DFT results

| Formula | System | Method | Remark | Full width at half maximum of the emission band at 0 K for electron capture at charge +1 [eV] |
|---|---|---|---|---|
| AlN | yttrium on the aluminum site paired with an aluminum vacancy (YAl–VAl), net spin 2 μB at charge +1 and 3 μB at charge 0, in a metastable form at charge +1 | HISS | the same atoms are lower as another defect; may be a broken-symmetry spin state; the spin is unsure; such values missed their lab check | 0.37 |
| Si | nitrogen-vacancy complex (NSi–VSi), net spin 0 μB at charge +1 and 1 μB at charge 0 | DD-r2SCAN | such values missed their lab check | 0.11 |